{"formula": "gaseous CCl2BrI⁺", "case": "doublet, cation of: bromodichloroiodomethane", "xc": "ωB97X-D3(BJ)", "remark": "the ion is at best metastable", "Cl-C-I angle [degrees]": 113}